## tetragonal ZrMn2Ge4O12 (P4/nbm), at a temperature of 300 K
r²SCAN+U results
force from third-order IFCs as % of that from second-order IFCs at classical thermal displacements: 14
percent of heat-carrying phonon scattering due to four-phonon processes: 6
tunnelling contribution as a percentage of thermal conductivity: 16

## orthorhombic PtCa2O4 (Pbam), at a temperature of 300 K
r²SCAN results
force from third-order IFCs as % of that from second-order IFCs at classical thermal displacements: 15
percent of heat-carrying phonon scattering due to four-phonon processes: 7
tunnelling contribution as a percentage of thermal conductivity: 2

## hexagonal VAlY3S7 (P63), at a temperature of 300 K
r²SCAN results
force from third-order IFCs as % of that from second-order IFCs at classical thermal displacements: 17
percent of heat-carrying phonon scattering due to four-phonon processes: 4
tunnelling contribution as a percentage of thermal conductivity: 11

## trigonal AgScPo2 (P-3m1), at a temperature of 300 K
r²SCAN+rVV10 results
force from third-order IFCs as % of that from second-order IFCs at classical thermal displacements: 24
percent of heat-carrying phonon scattering due to four-phonon processes: 21
tunnelling contribution as a percentage of thermal conductivity: 13

## TiTa2O6 (P42/mnm), at 600 K
r²SCAN+U results
force from third-order IFCs as % of that from second-order IFCs at classical thermal displacements: 24
percent of heat-carrying phonon scattering due to four-phonon processes: 13
tunnelling contribution as a percentage of thermal conductivity: 18

## monoclinic W2AlNaO8 (C2/c), at a temperature of 300 K
r²SCAN results
force from third-order IFCs as % of that from second-order IFCs at classical thermal displacements: 14
percent of heat-carrying phonon scattering due to four-phonon processes: 23
tunnelling contribution as a percentage of thermal conductivity: 25

## orthorhombic Tl3PS4 (Pnma), at a temperature of 300 K
r²SCAN+rVV10 results
force from third-order IFCs as % of that from second-order IFCs at classical thermal displacements: 19
percent of heat-carrying phonon scattering due to four-phonon processes: 22
tunnelling contribution as a percentage of thermal conductivity: 42

## I-phase MoCu2S4, at a temperature of 600 K
r²SCAN+rVV10 results
force from third-order IFCs as % of that from second-order IFCs at classical thermal displacements: 24
percent of heat-carrying phonon scattering due to four-phonon processes: 17
tunnelling contribution as a percentage of thermal conductivity: 5

## MgAl2Te4 (I-4), at 300 K
r²SCAN+rVV10 results
force from third-order IFCs as % of that from second-order IFCs at classical thermal displacements: 19
percent of heat-carrying phonon scattering due to four-phonon processes: 9
tunnelling contribution as a percentage of thermal conductivity: 1

## orthorhombic IrRu7O16 (Immm), at a temperature of 600 K
r²SCAN results
force from third-order IFCs as % of that from second-order IFCs at classical thermal displacements: 18
percent of heat-carrying phonon scattering due to four-phonon processes: 6

## In2AlCrO6 (R3), at 300 K
r²SCAN+U results
force from third-order IFCs as % of that from second-order IFCs at classical thermal displacements: 14
percent of heat-carrying phonon scattering due to four-phonon processes: 3
tunnelling contribution as a percentage of thermal conductivity: 2

## trigonal SnGeTe3 (P-31m), at a temperature of 300 K
r²SCAN+rVV10 results
force from third-order IFCs as % of that from second-order IFCs at classical thermal displacements: 21
percent of heat-carrying phonon scattering due to four-phonon processes: 7
tunnelling contribution as a percentage of thermal conductivity: 6

## monoclinic BiAgO2 (P21/m), at a temperature of 300 K
r²SCAN+rVV10 results
force from third-order IFCs as % of that from second-order IFCs at classical thermal displacements: 18
percent of heat-carrying phonon scattering due to four-phonon processes: 9
tunnelling contribution as a percentage of thermal conductivity: 4

## Al3K4Si3O12Cl sodalite, at a temperature of 300 K
r²SCAN results
force from third-order IFCs as % of that from second-order IFCs at classical thermal displacements: 14
percent of heat-carrying phonon scattering due to four-phonon processes: 9
tunnelling contribution as a percentage of thermal conductivity: 23

## trigonal Ru2MgO6 (P-31m), at a temperature of 300 K
r²SCAN results
force from third-order IFCs as % of that from second-order IFCs at classical thermal displacements: 17
percent of heat-carrying phonon scattering due to four-phonon processes: 4
tunnelling contribution as a percentage of thermal conductivity: 6

## orthorhombic SnAuYS3 (Pnma), at a temperature of 300 K
r²SCAN results
force from third-order IFCs as % of that from second-order IFCs at classical thermal displacements: 20
percent of heat-carrying phonon scattering due to four-phonon processes: 17
tunnelling contribution as a percentage of thermal conductivity: 11